4H-SiC, W$_\text{i}$, 4H polytype, charge +3, spin 1/2, about Cs symmetry, nucleus: C with 3 Si at 1.87 to 1.97 Å and 1 W at 1.98 Å, 1.98 Å from the atom with the most spin | HSE06 | A(¹³C) principal value (smallest in magnitude): -11.7 MHz | principal ¹³C hyperfine coupling constant of intermediate magnitude: -17.0 MHz | largest-magnitude principal component of the carbon-13 HFC tensor: 25.6 MHz | core-polarization contribution to the ¹³C isotropic hyperfine coupling constant: -12.5 MHz
diamond (C), nearest-neighbor v$_\text{C}$–v$_\text{C}$ pair, charge +1, spin 1/2, about Cs symmetry, nucleus: C with 4 C at 1.54 to 1.56 Å, 2.43 Å from the atom with the most spin, mean of 2 alike, the higher in isotropic coupling's size of 2 such | HSE06 (remark: may be spin-contaminated) | A(¹³C) principal value (smallest in magnitude): 19.0 MHz | principal ¹³C hyperfine coupling constant of intermediate magnitude: 19.3 MHz | largest-magnitude principal component of the carbon-13 HFC tensor: 28.6 MHz | core-polarization contribution to the ¹³C isotropic hyperfine coupling constant: -2.90 MHz
α-quartz SiO$_{2}$ (P3$_{2}$21), nearest-neighbor C$_\text{O}$–C$_\text{O}$ pair, charge +1, spin 1/2, about C1 symmetry, nucleus: C with 1 C at 1.30 Å and 2 Si at 1.87 Å, part of the defect and with the most spin | HSE06 (remark: this charge is never the stable one) | A(¹³C) principal value (smallest in magnitude): -30.5 MHz | principal ¹³C hyperfine coupling constant of intermediate magnitude: -31.0 MHz | largest-magnitude principal component of the carbon-13 HFC tensor: 73.1 MHz | core-polarization contribution to the ¹³C isotropic hyperfine coupling constant: -38.4 MHz
β-Si$_{3}$N$_{4}$, nearest-neighbor B$_\text{Si}$–C$_\text{Si}$ pair, charge 0, spin 1/2, about C1 symmetry, nucleus: C with 3 N at 1.34 to 1.44 Å, part of the defect, 2.57 Å from the atom with the most spin | HSE06 | A(¹³C) principal value (smallest in magnitude): -0.47 MHz | principal ¹³C hyperfine coupling constant of intermediate magnitude: -0.79 MHz | largest-magnitude principal component of the carbon-13 HFC tensor: 1.96 MHz | core-polarization contribution to the ¹³C isotropic hyperfine coupling constant: -0.16 MHz